Computed values

r2SCAN predicts that a H dopant on an O site (4-fold site) in A-gadolinia (on 1 of 18 sublattice sites) (remark: doubtful: the cell isn't fully relaxed) has a cell spin magnetic moment of 85 μB and a highest spin moment of any atom of 6.965 μB.
PBEsol predicts that Ni7Cu3 (C2/m) has a total magnetic moment per atom of 0.3 μB/atom. As measured, Cu0.3Ni0.7 (alloy) has a saturation moment per atom of 0.17 μB (150 K, 23.4 nm thick film, at 4.5 kOe, polarized neutron reflectometry).
PET-OMat-S (machine-learned potential) gives tetragonal intermetallic CaAu4Ag2 (#139) a mean atomic volume of 20 Å³ per atom.
PBEsol predicts that an Ag dopant on a Pd site (site 1 of 3) in monoclinic intermetallic Pd2Au3Cu (#12) (on 1 of 12 sublattice sites) has an energy of substitution of 0.0 eV.
PBEsol predicts that a Li dopant on an Au site (next to 4 Ni and 8 Zn) in tetragonal intermetallic Ni3Au2Zn3 (#115) (doped with 12.5% lithium) (remark: doubtful: the k-mesh, or the interpolation on it, may be too coarse) has a density of states within about 0.4 eV of the Fermi energy of 0.572 states/eV per atom.
r2SCAN+SOC gives the (110) surface of TaNbW2 (P4/mmm) (9.1 Å film) an E_surf of 3.0 J m⁻².
LDA predicts that cubic zirconium diselenide (#227) (remark: doubtful: it includes the strain energy of another functional's geometry) has a heat of formation of -1.3 eV/atom.
optPBE-vdW predicts that orthorhombic Hf5C4N (#71) has a theoretical band gap of 0.0 eV.
HSE06 predicts that rhombohedral Ag3Bi3ZrS8 (silver bismuth zirconium sulfide) (#166) has a theoretical band gap of 1.5 eV.
LDA predicts that the (010) face of orthorhombic intermetallic FeCo5Al6 (#65) (6.0 Å thick film) has a workfunction of 5.1 eV.
HSE06 gives a slab cut parallel to the (0001) plane of lanthanum bromide (t ≈ 11 Å, outermost Br atoms replaced with I) an ionization potential (IP) of 6.7 eV.
vdW-DF2 predicts that the neutral Ti vacancy (next to 7 Co and 7 Ti) in rhombohedral intermetallic Ti4Co3 (#148) (28-atom supercell, Ti-rich conditions) (remark: doubtful: it includes the strain energy of another functional's geometry) has an E_form of -0.8 eV.
r2SCAN gives the (110) face of orthorhombic intermetallic Hf3TaNi2 (#42) (8.8 Å thick film) a workfunction of 3.9 eV.
HSE06 predicts that a Ga dopant on an Al site in tetragonal intermetallic Ta4NiAl (#124) (on 1 of 4 sublattice sites) has a density of states within about 0.4 eV of the Fermi energy of 0.485 states/eV per atom.
AM05 gives a neutral Sn-on-Si antisite (next to 4 Ge) in SnSi7C2Ge6 (Imm2) (32-atom cell, from the pure elements) (remark: doubtful: it includes the strain energy of another functional's geometry) an E_form of 1.2 eV.
PBEsol gives tetragonal intermetallic Ca5Ag (#123) a heat of formation of -0.1 eV/atom.
r2SCAN+SOC gives tetragonal intermetallic Ca2Mg3La (#123) a theoretical band gap of 0.0 eV.
N12-SX gives rhombohedral RbTlI2 (rubidium thallium iodide) (#166) a theoretical band gap of 3.9 eV.
PBEsol predicts that Sc4Rh8TlInAl2 (I4/mmm) has a heat of formation of -0.9 eV/atom.
HSE06 gives the (001) face of monoclinic WTaAs3 (tungsten tantalum arsenide) (#12) (8.0 Å thick film) a density of states within about 0.2 eV of the Fermi energy of 0.380 states/eV per atom.
PBEsol gives the (101) surface of Sc5RuAu4 (P4/mmm) (12.9 Å film) an E_surf of 1.7 J m⁻².
rVV10 gives monoclinic Zr2Pt3Se10 (zirconium platinum selenide) (#12) (remark: doubtful: the gap is so narrow that the bands may be inverted) an electron band mass of 0.59 mₑ.
r2SCAN gives MgSc3Pt2 (Pmc21) a density of states within about 0.4 eV of the Fermi energy of 0.794 states/eV per atom.
r2SCAN+SOC gives the neutral N vacancy (site 1 of 3) in rhombohedral In5N3P2 (#160) (vs. pure elements, 30 atoms/cell) (remark: doubtful: it includes the strain energy of another functional's geometry) an E_form of 1.5 eV.
r2SCAN+rVV10 predicts that a Fe dopant on a Zn site in cubic zinc oxide (#216) (on 1 of 16 sublattice sites) (remark: doubtful: the moment doesn't fit the electron count, so bands are partly filled on this k-mesh) has a cell spin magnetic moment of 4.477 μB and a highest spin moment of any atom of 3.638 μB.
r2SCAN+SOC predicts that the (010) face of orthorhombic intermetallic Pd5Sn (#65) (11.4 Å thick film) has a density of states within about 0.2 eV of the Fermi energy of 0.804 states/eV per atom.
PET-OMat-S (machine-learned potential) gives rhombohedral CoPd2PtSe6 (cobalt palladium platinum selenide) (#148) a heat of formation of -0.2 eV/atom.
r2SCAN gives Zn substituting for Ga (site 1 of 3) in Ga3Al5P8 (R3m) (1 in 9) an a-axis length of 3.866 Å, a cell length c of 75.77 Å, a ⟨d⟩ from the doped site to its 4 NNs of 2.367 Å and a relative variation of the volume per atom of -0.092 %.
HSE03 gives the (100) face of tetragonal intermetallic V2MoAu (#129) (9.2 Å thick film) a theoretical band gap of 0.0 eV.
v2-sregTM gives the (100) face of tetragonal CaRuIrSi2 (calcium ruthenium iridium silicide) (#119) (4.1 Å thick film) a density of states within about 0.2 eV of the Fermi energy of 0.665 states/eV per atom.
HSE06 gives trigonal Ba3TaTi2O9 (barium tantalum titanium oxide) (#164) a density of states within about 0.4 eV of the Fermi energy of 0.194 states/eV per atom and an enthalpy of mixing ΔH_mix from the Pm-3m end members BaTiO3 and BaTaO3 of -40.03 meV per atom.
HSE12 gives the (010) face of orthorhombic Cu2AsSe2S (#36) (3.7 Å thick film) (remark: doubtful: it includes the strain energy of another functional's geometry) an E_surf of 0.1 J m⁻².